AlN [F-43m] / DFT (PBEsol) / computed VBM–CBM gap: 3.15 eV; vs measured: band gap = 5.34 eV (zinc blende, indirect)
HfZrN2 [P-6m2, #187] / DFT (PBEsol) / density of states within about 0.2 eV of the Fermi energy: 0.274 states/eV per atom / polycrystalline shear modulus in the Voigt-Reuss-Hill approximation: 171.4 GPa / VRH Young's modulus: 425.8 GPa / single-crystal elastic constant C11: 533.4 GPa / single-crystal elastic constant C12: 150.6 GPa / single-crystal elastic constant C13: 136.1 GPa
RuIr [P-6m2, #187], Fe substitutional on Ru, x_Fe = 12.5% / DFT (PBEsol) / cell parameter a: 2.703 Å / unit-cell edge length c: 4.295 Å / ⟨dNN⟩ (dopant site, 12-fold coordination): 2.671 Å / change in average atomic volume: -0.890 %
MgCd2Zn3O6 [Cm, #8], neutral vacant Cd site (site 2 of 2), cell size N_atoms = 36 / DFT (PBE) / total spin magnetic moment of the cell: 1.989 μB / maximum local spin moment: 0.274 μB
SnPb3SSe2Te [Pmmm, #47], neutral Pb antisite on the S site, 32-atom cell, chemical potentials of the pure elements / DFT (PBE) / formation enthalpy: 2.69 eV
germanium nitride (Ge3N4) [I-43d, #220], Hf substitutional on Ge, 1 out of 12 / DFT (PBE) / computed widest gap in the density of states around EF: 1.785 eV / computed energy gap between occupied and unoccupied states: 1.785 eV
cesium chloride (CsCl) [Pm-3m, #221] / DFT-LDA / average high-frequency dielectric constant: 3.164 / polarization-averaged long-wavelength refractive index: 1.779 / linear birefringence (e-ray index minus o-ray index): 0.000; vs measured: electronic permittivity = 2.63 (290 K), refractive index = 1.64 (cubic, single crystal, at 589 nm, 298 K)
GeSiP2(010) [Cm, #8], 6.9 Å thin film / BLYP / CBM depth below vacuum: 4.35 eV